Formula  Space group  Functional  Result
rhombohedral Na4ScRh3O8  #166  HSE06  calculated band gap with spin-orbit coupling 3.16 eV
Co3Ni3Rh2  Pmmn  r²SCAN  magnetisation 1.27 T; spin polarisation at Fermi level -61 %
KMnFe2Br8  P1  r2SCAN+U+rVV10  net moment 0.33 μB/atom
K4Mo2O6S2·3H2O  C2/c  r²SCAN  distance to the next valence band 0.00 eV
Sn2SbO6  P42/mnm  r²SCAN  colour CIELAB (L*) 41; colour CIELAB (a*) 7; colour CIELAB (b*) 20; colour CIELAB (C*) 21
orthorhombic TiPdIn  #63  r²SCAN  log moment slope with log volume 2.39; hydrostatic bulk modulus 123 GPa
orthorhombic PtCu8Au2  #71  r²SCAN  colour CIELAB (L*) 83; colour CIELAB (a*) 1; colour CIELAB (b*) 6; colour CIELAB (C*) 6
Ra2LuSbO6  Fm-3m  r2SCAN shifted to the HSE06 gap  onset of direct absorption at 10 per μm 6.10 eV; direct absorption at 589 nm 0.00 per μm; efficiency of an ideal solar cell 0.5 μm thick by direct absorption 0.0 %